compound & space group & method & computed band gap [eV] \\
\hline
Sr$_{2}$GeTe$_{3}$ & P$\bar{3}$m1 & DFT-PBE & 1.0 \\